At the PBE level, Co9Al2Ge [P-3m1] shows a total magnetic moment per atom of 0.89 μB/atom.

According to HSE06, a sheet of CrGaS2Br2 has a total magnetic moment per atom of 0.50 μB/atom.

According to PBE+U, AuFeF4 [I4/mcm] has a total magnetic moment per atom of 0.00 μB/atom.

According to PBEsol, ilmenite-type MnTiO3 ((0001)-plane biaxial strain: -3%) has a total magnetic moment per atom of 0.00 μB/atom.